Calculated properties

Task: estimate the r2SCAN meta-GGA result for ScSe2 (space group Pnnm, no. 58).
Answer: net magnetic moment μ 0.0 Bohr magnetons per atom

Q: What does BSE on r2SCAN give for (SF3)(BF4) (space group R3)?
A: The X-ray linear dichroism (XLD) at the sulfur K edge is 2.15 Mb and the energy of the first S K-edge peak below the conduction band minimum (BSE) is 7.8 eV.

Task: estimate the r2SCAN meta-GGA result for a (1 0 1) slab of ZnCu2SiSe2S2 (space group C2, no. 5).
Answer: γ_surf 0.5 J/m^2

Q: What does r2SCAN, from the optical spectrum give for LuS2 (space group P4/nmm, no. 129)?
A: The plasma frequency ωp of the free electrons is 5.69 eV.

Task: estimate the linear response in r2SCAN result for Ni2BaP2 (space group I4/mmm, no. 139) (spin-orbit: if heavy).
Answer: λ 0.65

Task: estimate the r2SCAN+rVV10 result for Hg3ZnS4 (space group I-42m).
Answer: ρ_calc 6.93 g cm⁻³, energy above the lowest-energy combination of other phases 37 meV per atom and cohesive energy 2.41 eV per atom

Q: What does DFT (PBEsol) give for a (11-21) slab of C40 VSi2 (space group P6422, no. 181)?
A: The γ_surf is 2.2 J/m^2.

Q: What does DFT (PBEsol) give for TaRe2B (space group Cmcm)?
A: The shear modulus of elasticity is 186 GPa and the E is 472 GPa.